Simulation summary

With r²SCAN+rVV10, we obtain for triclinic C7H6BrN3O (P-1) a rigidity modulus of 6.7 GPa, an E-modulus of 17.7 GPa, a lateral contraction ratio ν of 0.32, a density ρ of 2.02 g/cm³, a hydrostatic bulk modulus of 14.3 GPa and a universal anisotropy factor A_U of 5.9. Calculations on tetragonal TiZr2Ge2 (P4/mbm) with r²SCAN yield a rigidity modulus of 88.4 GPa, an E-modulus of 217 GPa, a lateral contraction ratio ν of 0.23, a density ρ of 6.73 g/cm³, a hydrostatic bulk modulus of 134 GPa and a universal anisotropy factor A_U of 0.20. Calculations on hexagonal boron(III) chloride (P6_3/m) with r²SCAN+rVV10 yield a rigidity modulus of 5.1 GPa, an E-modulus of 12.7 GPa, a lateral contraction ratio ν of 0.24, a density ρ of 1.96 g/cm³, a hydrostatic bulk modulus of 8.1 GPa and a universal anisotropy factor A_U of 0.78. Measurements on BCl3 (hexagonal, P63) find a density of 1.8 g/cm³ (calculated from unit cell). With r²SCAN, we obtain for tetragonal MoTa4 (I4/m) a rigidity modulus of 72.1 GPa, an E-modulus of 194 GPa, a lateral contraction ratio ν of 0.35, a density ρ of 15.5 g/cm³, a hydrostatic bulk modulus of 213 GPa and a universal anisotropy factor A_U of 0.03. With r²SCAN, we obtain for Ca2NiCu (P21/m) a rigidity modulus of 23.1 GPa, an E-modulus of 58.8 GPa, a lateral contraction ratio ν of 0.27, a density ρ of 3.74 g/cm³, a hydrostatic bulk modulus of 42.9 GPa and a universal anisotropy factor A_U of 0.34. Calculations on orthorhombic CuAsSe (Pbcn) with r²SCAN yield a rigidity modulus of 28.6 GPa, an E-modulus of 75.3 GPa, a lateral contraction ratio ν of 0.32, a density ρ of 5.62 g/cm³, a hydrostatic bulk modulus of 67.8 GPa and a universal anisotropy factor A_U of 0.34. In experiments on CuAsSe (Pbcn), the density is 5.5 g/cm³ (single crystal, measured density). With r²SCAN, we obtain for monoclinic WZn2AgO6 (C2/m) a rigidity modulus of 47.6 GPa, an E-modulus of 127 GPa, a lateral contraction ratio ν of 0.33, a density ρ of 7.09 g/cm³, a hydrostatic bulk modulus of 112 GPa and a universal anisotropy factor A_U of 2.1. Calculations on MFM-300(V(IV)) (C16H6O10V2) with r²SCAN+rVV10 yield a rigidity modulus of 14.0 GPa, an E-modulus of 38.0 GPa, a lateral contraction ratio ν of 0.35, a density ρ of 1.14 g/cm³, a hydrostatic bulk modulus of 41.8 GPa and a universal anisotropy factor A_U of 24. Calculations on monoclinic zinc molybdenum oxide (P2_1/c) with r²SCAN yield a rigidity modulus of 23.6 GPa, an E-modulus of 61.8 GPa, a lateral contraction ratio ν of 0.31, a density ρ of 4.47 g/cm³, a hydrostatic bulk modulus of 52.2 GPa and a universal anisotropy factor A_U of 0.63. In the lab, ZnMoO4 (P-1) shows a density of 4.34 g/cm³. With r²SCAN, we obtain for monoclinic AuAgSe (C2/m) a rigidity modulus of 14.0 GPa, an E-modulus of 36.6 GPa, a lateral contraction ratio ν of 0.31, a density ρ of 9.22 g/cm³, a hydrostatic bulk modulus of 28.1 GPa and a universal anisotropy factor A_U of 1.5. Calculations on triclinic C12H12Ho2N2O16 (P-1) with r²SCAN+rVV10 yield a rigidity modulus of 17.1 GPa, an E-modulus of 44.2 GPa, a lateral contraction ratio ν of 0.29, a density ρ of 3.01 g/cm³, a hydrostatic bulk modulus of 27.1 GPa and a universal anisotropy factor A_U of 5.1. Calculations on Hf4InSnC2 (P-6m2) with r²SCAN yield a rigidity modulus of 99.8 GPa, an E-modulus of 243 GPa, a lateral contraction ratio ν of 0.22, a density ρ of 11.6 g/cm³, a hydrostatic bulk modulus of 144 GPa and a universal anisotropy factor A_U of 0.01.